DFT results

Formula & Space group & Method & Result \\
\hline
Ba2PdAl3 & P63/mmc & r²SCAN & Ba 5d contribution to N(E_F) in states per eV per Ba atom 0.57; Pd 4d contribution to N(E_F) in states per eV per Pd atom 0.19; Al 3p contribution to N(E_F) in states per eV per Al atom 0.55 \\
Pd₇Cu₂Au₃ & Fmmm, No. 69 & r²SCAN & Pd 4d contribution to N(E_F) in states per eV per Pd atom 0.80; Cu 3d contribution to N(E_F) in states per eV per Cu atom 0.14; Au 5d contribution to N(E_F) in states per eV per Au atom 0.18 \\
BaIn₂Si₂ & Cmcm, No. 63 & r²SCAN & Ba 5d contribution to N(E_F) in states per eV per Ba atom 0.16; In 5s contribution to N(E_F) in states per eV per In atom 0.032; In 5p contribution to N(E_F) in states per eV per In atom 0.15; Si 3p contribution to N(E_F) in states per eV per Si atom 0.14 \\
CaNi₃P₂ & C2/m, No. 12 & r²SCAN & Ca 3d contribution to N(E_F) in states per eV per Ca atom 0.27; Ni 3d contribution to N(E_F) in states per eV per Ni atom 0.63; P 3p contribution to N(E_F) in states per eV per P atom 0.35 \\
Y₂Zr & I4/mmm, No. 139 & r²SCAN & Y 4d contribution to N(E_F) in states per eV per Y atom 0.94; Zr 4d contribution to N(E_F) in states per eV per Zr atom 0.68 \\
CaLa₃Y₂Te₆ & C2/m, No. 12 & r²SCAN+rVV10 & Ca 3d contribution to N(E_F) in states per eV per Ca atom 0.30; La 5d contribution to N(E_F) in states per eV per La atom 1.15; La 4f contribution to N(E_F) in states per eV per La atom 0.23; Y 4d contribution to N(E_F) in states per eV per Y atom 0.88; Te 5s contribution to N(E_F) in states per eV per Te atom 0.005; Te 5p contribution to N(E_F) in states per eV per Te atom 0.079 \\
Fe2Al13 & P-1 & r²SCAN & Fe 3d contribution to N(E_F) in states per eV per Fe atom 0.88; Al 3p contribution to N(E_F) in states per eV per Al atom 0.20 \\
LiY₆In₅ & Cmmm, No. 65 & r²SCAN & Y 4d contribution to N(E_F) in states per eV per Y atom 0.79; In 5s contribution to N(E_F) in states per eV per In atom 0.012; In 5p contribution to N(E_F) in states per eV per In atom 0.16 \\
η-Cu₂In & - & r²SCAN & Cu 3d contribution to N(E_F) in states per eV per Cu atom 0.053; In 5s contribution to N(E_F) in states per eV per In atom 0.057; In 5p contribution to N(E_F) in states per eV per In atom 0.27 \\
NaCd₆F₁₂ & R3̄, No. 148 & r²SCAN & Cd 4d contribution to N(E_F) in states per eV per Cd atom 0.00; F 2p contribution to N(E_F) in states per eV per F atom 0.015 \\
Zr₄AgIn₃ & I4/mmm, No. 139 & r²SCAN & Zr 4d contribution to N(E_F) in states per eV per Zr atom 1.30; Ag 4d contribution to N(E_F) in states per eV per Ag atom 0.11; In 5s contribution to N(E_F) in states per eV per In atom 0.022; In 5p contribution to N(E_F) in states per eV per In atom 0.29 \\
La₃MgIr & P1̄, No. 2 & r²SCAN & La 5d contribution to N(E_F) in states per eV per La atom 1.00; La 4f contribution to N(E_F) in states per eV per La atom 0.097; Ir 5d contribution to N(E_F) in states per eV per Ir atom 0.21 \\
LaAg₃Al & I4mm, No. 107 & r²SCAN & La 5d contribution to N(E_F) in states per eV per La atom 1.27; La 4f contribution to N(E_F) in states per eV per La atom 0.13; Ag 4d contribution to N(E_F) in states per eV per Ag atom 0.068; Al 3p contribution to N(E_F) in states per eV per Al atom 0.90 \\
La₄MgNi & F4̄3m, No. 216 & r²SCAN & La 5d contribution to N(E_F) in states per eV per La atom 1.05; La 4f contribution to N(E_F) in states per eV per La atom 0.096; Ni 3d contribution to N(E_F) in states per eV per Ni atom 0.35 \\
ZrTe₅ & Cmcm, No. 63 & r²SCAN+rVV10 & Zr 4d contribution to N(E_F) in states per eV per Zr atom 0.016; Te 5s contribution to N(E_F) in states per eV per Te atom 0.001; Te 5p contribution to N(E_F) in states per eV per Te atom 0.025 \\
ScCuGa₂ & Pnma, No. 62 & r²SCAN & Sc 3d contribution to N(E_F) in states per eV per Sc atom 0.80; Cu 3d contribution to N(E_F) in states per eV per Cu atom 0.091; Ga 4s contribution to N(E_F) in states per eV per Ga atom 0.030; Ga 4p contribution to N(E_F) in states per eV per Ga atom 0.19 \\
Y4SbPTe2 & P2/m & r²SCAN+rVV10 & Y 4d contribution to N(E_F) in states per eV per Y atom 0.67; Sb 5s contribution to N(E_F) in states per eV per Sb atom 0.004; Sb 5p contribution to N(E_F) in states per eV per Sb atom 0.088; P 3p contribution to N(E_F) in states per eV per P atom 0.058; Te 5s contribution to N(E_F) in states per eV per Te atom 0.004; Te 5p contribution to N(E_F) in states per eV per Te atom 0.089 \\
Ni₂Bi₃Te & C2/m, No. 12 & r²SCAN & Ni 3d contribution to N(E_F) in states per eV per Ni atom 0.40; Bi 6s contribution to N(E_F) in states per eV per Bi atom 0.023; Bi 6p contribution to N(E_F) in states per eV per Bi atom 0.32; Te 5s contribution to N(E_F) in states per eV per Te atom 0.024; Te 5p contribution to N(E_F) in states per eV per Te atom 0.31 \\
EuNi₆S₈ & R3̄, No. 148 & r²SCAN & Eu 5d contribution to N(E_F) in states per eV per Eu atom 0.13; Eu 4f contribution to N(E_F) in states per eV per Eu atom 0.64; Ni 3d contribution to N(E_F) in states per eV per Ni atom 0.52; S 3p contribution to N(E_F) in states per eV per S atom 0.22 \\
Ta₂PdSe₄S₂ & C2/m, No. 12 & r²SCAN+rVV10 & Pd 4d contribution to N(E_F) in states per eV per Pd atom 0.066; Ta 5d contribution to N(E_F) in states per eV per Ta atom 0.32; Se 4p contribution to N(E_F) in states per eV per Se atom 0.068; S 3p contribution to N(E_F) in states per eV per S atom 0.064 \\
Rh2GeAs & Pmc21 & r²SCAN & Rh 4d contribution to N(E_F) in states per eV per Rh atom 0.18; Ge 4s contribution to N(E_F) in states per eV per Ge atom 0.022; Ge 4p contribution to N(E_F) in states per eV per Ge atom 0.097; As 4s contribution to N(E_F) in states per eV per As atom 0.024; As 4p contribution to N(E_F) in states per eV per As atom 0.13 \\
Pt12Zn3Ga & P4/mmm & r²SCAN & Pt 5d contribution to N(E_F) in states per eV per Pt atom 0.85; Zn 3d contribution to N(E_F) in states per eV per Zn atom 0.019; Ga 4s contribution to N(E_F) in states per eV per Ga atom 0.16; Ga 4p contribution to N(E_F) in states per eV per Ga atom 0.11 \\
Sc5GeBi4 & I4/m & r²SCAN+rVV10 & Sc 3d contribution to N(E_F) in states per eV per Sc atom 0.20; Ge 4s contribution to N(E_F) in states per eV per Ge atom 0.002; Ge 4p contribution to N(E_F) in states per eV per Ge atom 0.25; Bi 6s contribution to N(E_F) in states per eV per Bi atom 0.002; Bi 6p contribution to N(E_F) in states per eV per Bi atom 0.23 \\
Ag₄Au₂Ga & P1̄, No. 2 & r²SCAN & Ag 4d contribution to N(E_F) in states per eV per Ag atom 0.052; Au 5d contribution to N(E_F) in states per eV per Au atom 0.085; Ga 4s contribution to N(E_F) in states per eV per Ga atom 0.12; Ga 4p contribution to N(E_F) in states per eV per Ga atom 0.53 \\